Q: What does DFT-PBEsol give for the (0001) surface of MgPd3Au3 (P63/m) (9.3 Å film)?
A: The surface energy is 1.21 J m-2.

Task: estimate the DFT (LDA) result for the (001) surface plane of Ag2CuIn4 (C2/m) (10.5 Å thick film) (remark: doubtful: it includes the strain energy of another functional's geometry).
Answer: surface energy 0.81 J m-2

Q: What does MACE-MPA-0 (machine-learned potential) give for the (110) surface plane of Co2GaAl (Fm-3m) (6.0 Å thick film)?
A: The surface energy is 1.78 J m-2.

In experiments on V (bcc, Im-3m), the mean surface energy is 2.5 J/m².
Q: What does r2SCAN+D3(BJ) give for the (111) surface plane of body-centered cubic vanadium (3.4 Å thick film)?
A: The surface energy is 3.20 J m-2.

Q: What does PET-OMat-S (machine-learned potential) give for the (001) surface plane of Ni8Sb (I4/mmm) (3.6 Å thick film)?
A: The surface energy is 1.89 J m-2.

Q: What does PET-OMat-S (machine-learned potential) give for the (100) surface of RuRhNi2 (I-4m2) (3.6 Å film)?
A: The surface energy is 2.40 J m-2.

Q: What does DFT (r2SCAN) give for the (10-10) surface plane of Sc6PdSi2 (P-62m) (6.3 Å thick film)?
A: The surface energy is 1.26 J m-2.

Q: What does DFT (LDA) give for the (11-20) surface plane of AuInSn2 (R3m) (8.7 Å thick film)?
A: The surface energy is 0.55 J m-2.

Q: What does MACE-MPA-0 (machine-learned potential) give for the (11-20) surface plane of Ba2AuP (R-3m) (9.3 Å thick film)?
A: The surface energy is 0.53 J m-2.

Q: What does rev-vdW-DF2 give for the (100) surface of SrAuP (I41md) (6.4 Å film) (remark: doubtful: it includes the strain energy of another functional's geometry)?
A: The surface energy is 1.07 J m-2.

Task: estimate the PET-MAD-S 1.6+D3(BJ) (machine-learned potential) result for the (11-20) surface of Cd4HgS2Se3 (R3m) (8.5 Å film).
Answer: surface energy 0.46 J m-2

Q: What does DFT (LDA) give for the (001) surface plane of CaO2 (calcium peroxide) (Immm) (6.8 Å thick film) (remark: doubtful: it includes the strain energy of another functional's geometry)?
A: The surface energy is 0.91 J m-2.